Calculated properties

Within GGA-PBEsol, Cu₂MgSnS₂Se₂ [C2] is found to have a formation enthalpy of -0.6 eV/atom.